{"formula": "Hf-Rh-Al compound HfRh4Al3", "sg": "R-3m", "xc": "r²SCAN", "reflectance dip wavelength [nm]": 420, "reflectance at the dip minimum [%]": 38}
{"formula": "CsOs(PO4)2", "sg": "P-3", "xc": "r²SCAN", "oxygen 2p occupation number per atom": 5.0, "oxygen 2p band centre (filled states only, valence band top at zero) [eV]": -3.95}
{"formula": "BaRuGe2", "sg": "P21/m", "xc": "r²SCAN", "imaginary part of the interband dielectric function at 3 eV": 9.7, "imaginary part of the interband dielectric function at 5 eV": 7.1}
{"formula": "cesium thallium osmium chloride CsTlOsCl6", "sg": "C2", "xc": "r²SCAN+rVV10 shifted to the HSE06 gap", "index of refraction along b at a wavelength of 589 nm": 0.71, "a-axis refractive index at 589 nm": 1.64, "index of refraction at 589 nm for light polarized perpendicular to the ab-plane": 1.89}
{"formula": "dysprosium tin germanide DySnGe", "sg": "Cmcm", "xc": "r²SCAN", "average volume per atom [A^3/atom]": 23.6}
{"formula": "sodium iron oxide Na3Fe2O6", "sg": "C2", "xc": "r²SCAN+U", "⟨q_Bader⟩(Na) [e]": 0.87, "⟨q_Bader⟩(Fe) [e]": 1.95, "⟨q_Bader⟩(O) [e]": -1.09}
{"formula": "Cu2PdIn", "sg": "F-43m", "xc": "r²SCAN", "average volume per atom [A^3/atom]": 14.7}
{"formula": "La-Ni-Sn compound La3NiSn", "sg": "P63/mmc", "xc": "r²SCAN", "DOS at E_F with SOC [per eV per atom]": 1.21}
{"formula": "Ni-Ir-Zn compound Ni6IrZn", "sg": "P4/mmm", "xc": "r²SCAN", "d ln M/d ln V": 1.47, "inverse volume compressibility [GPa]": 212}
{"formula": "RbKCdPb", "sg": "Ama2", "xc": "r²SCAN", "modulus of the potassium nuclear quadrupole coupling e²Qq/h [MHz]": 1.36, "K NQR frequency ν_NQR (highest line) [MHz]": 0.708, "EFG V_zz (Cd) [×10²¹ V/m²]": -22.4, "EFG asymmetry parameter η at the Cd site": 0.22, "EFG V_zz (Pb) [×10²¹ V/m²]": 13.6, "EFG asymmetry parameter η at the Pb site": 0.99}
{"formula": "CaTa4S8", "sg": "P63/mmc", "xc": "r²SCAN", "bare plasma frequency ω_pl [eV]": 1.34, "Fermi-surface rms average of v_F [×10⁵ m/s]": 2.41, "product of resistivity and mean free path [×10⁻¹⁶ Ω m²]": 72.0, "lowest free-carrier plasma energy [eV]": 0.36, "maximum plasma energy ħω_p [eV]": 1.62, "resistivity–mean free path product along the best axis [×10⁻¹⁶ Ω m²]": 50.3}
{"formula": "potassium strontium manganese iodide KSrMnI5", "sg": "C2/c", "xc": "r²SCAN+U+rVV10", "potassium 3p occupation number per atom": 6.0, "potassium 3p band centre (filled states only, valence band top at zero) [eV]": -12.91, "manganese 3d occupation number per atom": 5.3, "manganese 3d band centre (filled states only, valence band top at zero) [eV]": -3.50, "iodine 5p occupation number per atom": 5.7, "iodine 5p band centre (filled states only, valence band top at zero) [eV]": -1.16}
{"formula": "NaLiNi(PO4)F", "sg": "P21/c", "xc": "r²SCAN+U", "average Bader volume of Na [Å^3]": 8.4, "average Bader volume of Li [Å^3]": 3.1, "average Bader volume of Ni [Å^3]": 8.8, "average Bader volume of P [Å^3]": 2.8, "average Bader volume of O [Å^3]": 14.9, "average Bader volume of F [Å^3]": 12.2}
{"formula": "LiNb(PO4)2", "sg": "C2/m", "xc": "r²SCAN + spin-orbit coupling", "spin splitting ΔE_VB [meV]": 0.00, "coefficient α of the SOC-induced valence-band spin splitting [eV Å]": 0.00, "spin splitting Δ_CB [meV]": 0.00, "spin-splitting coefficient α_CB [eV Å]": 0.00}
{"formula": "Mg2ZrIr", "sg": "F-43m", "xc": "r²SCAN", "imaginary part of the interband dielectric function at 3 eV": 16, "imaginary part of the interband dielectric function at 5 eV": 9.5}
{"formula": "thallium holmium selenide TlHoSe2", "sg": "R-3m", "xc": "r²SCAN+rVV10", "thallium 6s occupation number per atom": 1.9, "thallium 6s band centre (filled states only, valence band top at zero) [eV]": -5.03, "thallium 6p occupation number per atom": 0.9, "holmium 5d occupation number per atom": 1.8, "selenium 4p occupation number per atom": 4.6, "selenium 4p band centre (filled states only, valence band top at zero) [eV]": -2.76}